{"formula": "gaseous MoO2(C2H5)F", "xc": "ωB97X-D3(BJ)", "dipole moment [D]": 3.00}
{"formula": "gaseous Mo(iPr-amd)3", "case": "iPr-amd: N,N'-diisopropylacetamidinato", "xc": "PBE0-D3(BJ)", "dipole moment [D]": 0.08, "HOMO energy [eV]": -4.26, "theoretical HOMO-LUMO gap [eV]": 4.00, "zero-point energy [kJ/mol]": 1927.8, "standard entropy at 298 K [J/(mol K)]": 978, "harmonic wavenumber of the strongest infrared band [cm-1]": 1576}
{"formula": "In + Bi system (two neutral atoms in free space)", "case": "lowest electronic state found, positive when Bi carries the partial positive charge", "xc": "scalar-relativistic r2SCAN", "dipole moment (2.6 Å apart) [D]": -1.47}
{"formula": "Sc + Co system (two neutral atoms in free space)", "case": "lowest electronic state found, positive when Co carries the partial positive charge", "xc": "scalar-relativistic r2SCAN", "dipole moment (1.1 Å apart) [D]": -3.53, "dipole moment (1.2 Å apart) [D]": -3.37, "dipole moment (1.3 Å apart) [D]": -3.17, "dipole moment (1.4 Å apart) [D]": -2.97, "dipole moment (1.5 Å apart) [D]": -2.87, "dipole moment (1.6 Å apart) [D]": -2.83}
{"formula": "gaseous W(N(CH3)2)F5", "xc": "ωB97X-D3(BJ)", "dipole moment [D]": 5.59}
{"formula": "gaseous ScO(OH)", "case": "name: hydroxooxoscandium", "xc": "ωB97M-V without VV10//ωB97X-D3(BJ)", "dipole moment [D]": 5.44}
{"formula": "gaseous Ge(allyl)Me3", "case": "name: (allyl)trimethylgermane", "xc": "ωB97M-V without VV10//ωB97X-D3(BJ)", "dipole moment [D]": 0.66}
{"formula": "gaseous CoCl2(PMe3)", "case": "name: dichloro(trimethylphosphine)cobalt", "xc": "ωB97M-V without VV10//ωB97X-D3(BJ)", "dipole moment [D]": 6.85}
{"formula": "gaseous BMe2(vinyl)", "xc": "PBE0-D3(BJ)", "dipole moment [D]": 0.36, "HOMO energy [eV]": -8.06, "theoretical HOMO-LUMO gap [eV]": 6.68, "zero-point energy [kJ/mol]": 313.4, "standard entropy at 298 K [J/(mol K)]": 344, "harmonic wavenumber of the strongest infrared band [cm-1]": 1334}
{"formula": "gaseous TaO(OH)3", "case": "name: trihydroxooxotantalum", "xc": "ωB97M-V without VV10//ωB97X-D3(BJ)", "dipole moment [D]": 0.17}
{"formula": "gaseous Mo(PF3)2", "case": "name: bis(trifluorophosphine)molybdenum", "xc": "ωB97M-V without VV10//ωB97X-D3(BJ)", "remark": "a ground state's spin is unsure", "dipole moment [D]": 5.96}
{"formula": "gaseous MoH(NH2NH)Cp2", "xc": "ωB97X-D3(BJ)", "dipole moment [D]": 2.96}